Compound & Space group & System & Method & Remark & E_surf [J/m2] \\
\hline
Zr3Pt3ZnAl2(010) slab & Amm2 & slab thickness = 12.2 Å & HSEsol+SOC & doubtful: it includes the strain energy of another functional's geometry & 2.37 \\
B3P2As & P3m1 & (11-20) surface, 9.8 Å film & GGA-PBEsol & - & 1.94 \\
PtNiSi(001) slab & P4/nmm & slab thickness = 12.0 Å & r²SCAN & - & 1.84 \\
AgCd2AlSe4(100) slab & I-42m & slab thickness = 15.0 Å & GGA-PBEsol & - & 0.56 \\